Calculated properties

When SnIn7Au2 in P1, triclinic is calculated with r2SCAN meta-GGA (remark: doubtful), the density of states within about 0.4 eV of the Fermi energy is 0.356 states/eV per atom and the mixing energy relative to AuSn4 and AuIn4 in the Ccce structure is -8.306 meV/atom. When AgSb2F12 in P-1 is calculated with BEEF-vdW, the density of states within about 0.4 eV of the Fermi energy is 0.269 states/eV per atom. When Zr3SnSTe7 in P3m1, trigonal is calculated with r2SCAN meta-GGA, the density of states within about 0.4 eV of the Fermi energy is 0.247 states/eV per atom. We ran DFT-LDA on CoGe2 in Cmce, orthorhombic (+3.6% [001]/[100] shear strain) and found that its density of states within about 0.4 eV of the Fermi energy is 0.476 states/eV per atom. We ran SG4 on AlNiPtCo2Si in I212121, orthorhombic (under biaxial strain of -0.5% in the (100) plane) and found that its density of states within about 0.4 eV of the Fermi energy is 0.987 states/eV per atom, its energy difference ΔE with respect to the unstrained lattice is 0.575 meV/atom and its average in-plane normal stress (+ tensile, − compressive) is -1.331 GPa. We ran rVV10 on TaHf3Se6Te2 in P2/m, monoclinic and found that its density of states within about 0.4 eV of the Fermi energy is 0.321 states/eV per atom. We ran LDA (VWN) on Sc6P3TeSe2 in C2/m and found that its density of states within about 0.4 eV of the Fermi energy is 0.424 states/eV per atom. When PdCl3F in Cm, monoclinic is calculated with r²SCAN+SOC, the density of states within about 0.4 eV of the Fermi energy is 0.551 states/eV per atom and the mixing energy relative to PdF4 and PdCl4 in the I41md structure is 14.96 meV/atom. When Al3Cu2 in P-3m1, trigonal is calculated with r2SCAN meta-GGA, the density of states within about 0.4 eV of the Fermi energy is 0.221 states/eV per atom and the frequency of the highest optical mode at Γ in the computed cell is 360.9 cm⁻¹. When Ti2SeO in P-62m, hexagonal is calculated with WC, the density of states within about 0.4 eV of the Fermi energy is 0.321 states/eV per atom. We ran optB88-vdW on Mo3Ge2Sn in P3m1, trigonal and found that its density of states within about 0.4 eV of the Fermi energy is 0.810 states/eV per atom, its spin polarisation near the Fermi level is -4.02 % and its highest spin magnetic moment among all atomic sites is 1.814 μB. We ran r2SCAN meta-GGA on YSc3Al4Ge4 in Cm and found that its density of states within about 0.4 eV of the Fermi energy is 0.307 states/eV per atom, its frequency of the highest optical mode at Γ in the computed cell is 350.6 cm⁻¹ and its mixing energy relative to ScAlGe and YAlGe in the Cmcm structure is 11.72 meV/atom. We ran r2SCAN meta-GGA on GeNb2GaSb2 in P-4m2, tetragonal and found that its density of states within about 0.4 eV of the Fermi energy is 0.354 states/eV per atom and its frequency of the highest optical mode at Γ in the computed cell is 248.9 cm⁻¹. When Ta3Mo3Pt2 in R32 is calculated with r2SCAN meta-GGA, the density of states within about 0.4 eV of the Fermi energy is 0.940 states/eV per atom, the G_Hill is 109.0 GPa, the Hill-averaged Young's modulus is 286.8 GPa, the frequency of the highest optical mode at Γ in the computed cell is 263.3 cm⁻¹, the Hill-averaged Poisson ratio is 0.315 and the v_L (polycrystal) is 5.107 km/s. When AlWSe3S in Amm2, orthorhombic is calculated with r2SCAN meta-GGA (remark: doubtful: the cells may differ in a second way, such as a distortion that only some of them made, so their differences needn't come from the stated change), the density of states within about 0.4 eV of the Fermi energy is 0.340 states/eV per atom. When Al3Ga5N7As in P3m1, trigonal is calculated with r2SCAN meta-GGA, the density of states within about 0.4 eV of the Fermi energy is 0.111 states/eV per atom. When AlZn3Mg2 in R-3m, rhombohedral is calculated with DFT (PBEsol), the density of states within about 0.4 eV of the Fermi energy is 0.324 states/eV per atom. When Sn2ReZrS8 in C2/m, monoclinic is calculated with DFT (PBEsol), the density of states within about 0.4 eV of the Fermi energy is 0.491 states/eV per atom, the G_Hill is 22.21 GPa, the Hill-averaged Young's modulus is 54.82 GPa, the Hill-averaged Poisson ratio is 0.234, the v_L (polycrystal) is 3.667 km/s and the transverse sound velocity v_t of the polycrystalline aggregate is 2.161 km/s. When BiSnHf2Sb2 in Cm, monoclinic is calculated with BEEF-vdW, the density of states within about 0.4 eV of the Fermi energy is 0.415 states/eV per atom and the mixing energy relative to Hf2SnSb3 and Hf2SnBi3 in the P-4m2 structure is 17.31 meV/atom. When PbCdAg2O4 in I-42m, tetragonal is calculated with AM05, the density of states within about 0.4 eV of the Fermi energy is 0.453 states/eV per atom. When Sn2CoFeSi2 in C2, monoclinic is calculated with r2SCAN meta-GGA, the density of states within about 0.4 eV of the Fermi energy is 0.661 states/eV per atom and the frequency of the highest optical mode at Γ in the computed cell is 310.6 cm⁻¹. We ran r²SCAN+rVV10 on V2CrCo6Al3 in Immm and found that its density of states within about 0.4 eV of the Fermi energy is 0.413 states/eV per atom, its spin polarisation near the Fermi level is 89.39 %, its highest spin magnetic moment among all atomic sites is 2.283 μB and its mixing energy relative to CrCo2Al and VCo2Al in the Fm-3m structure is -16.71 meV/atom. When Ti3Fe2In in P4/mmm is calculated with BLYP, the density of states within about 0.4 eV of the Fermi energy is 0.726 states/eV per atom. We ran DFT-LDA on V3PtS3Se5 in P3m1 (on the lattice of Sn3PtS3Se5) and found that its density of states within about 0.4 eV of the Fermi energy is 0.771 states/eV per atom, its spin polarisation near the Fermi level is 78.71 % and its highest spin magnetic moment among all atomic sites is 1.544 μB. We ran AM05 on PtWNb2 in Immm, orthorhombic and found that its density of states within about 0.4 eV of the Fermi energy is 1.002 states/eV per atom. We ran r2SCAN meta-GGA on PbPtMg2Sr in Fmm2, orthorhombic and found that its density of states within about 0.4 eV of the Fermi energy is 0.545 states/eV per atom and its frequency of the highest optical mode at Γ in the computed cell is 273.6 cm⁻¹. We ran rVV10 on TaNb6VSe4 in I4mm and found that its density of states within about 0.4 eV of the Fermi energy is 0.643 states/eV per atom, its G_Hill is 41.11 GPa, its Hill-averaged Young's modulus is 104.4 GPa, its frequency of the highest optical mode at Γ in the computed cell is 263.3 cm⁻¹, its mixing energy relative to TaNb3Se2 and Nb3VSe2 in the P4mm structure is 8.234 meV/atom and its Hill-averaged Poisson ratio is 0.270. When Pd5FePt2 in I4/mmm, tetragonal is calculated with HSE06 hybrid DFT, the density of states within about 0.4 eV of the Fermi energy is 0.540 states/eV per atom, the spin polarisation near the Fermi level is -49.69 %, the frequency of the highest optical mode at Γ in the computed cell is 234.3 cm⁻¹ and the highest spin magnetic moment among all atomic sites is 3.825 μB. When V3CN2 in Ima2, orthorhombic is calculated with SCAN, the density of states within about 0.4 eV of the Fermi energy is 0.281 states/eV per atom. When NiCoSc4Mg4 in Cmmm, orthorhombic is calculated with DFT-LDA, the density of states within about 0.4 eV of the Fermi energy is 0.702 states/eV per atom, the spin polarisation near the Fermi level is -2.34 % and the highest spin magnetic moment among all atomic sites is 0.356 μB. We ran PBEsol+SOC on CuRu2Co in P4/mmm, tetragonal and found that its density of states within about 0.4 eV of the Fermi energy is 1.295 states/eV per atom, its highest spin magnetic moment among all atomic sites is 0.710 μB and its maximum magnitude of the site-projected orbital moment is 0.027 μB. When Pt2Hf2S2Te5Se in Cm, monoclinic is calculated with r2SCAN meta-GGA, the density of states within about 0.4 eV of the Fermi energy is 0.213 states/eV per atom, the G_Hill is 16.59 GPa, the Hill-averaged Young's modulus is 40.41 GPa, the Hill-averaged Poisson ratio is 0.218, the v_L (polycrystal) is 2.406 km/s and the transverse sound velocity v_t of the polycrystalline aggregate is 1.445 km/s.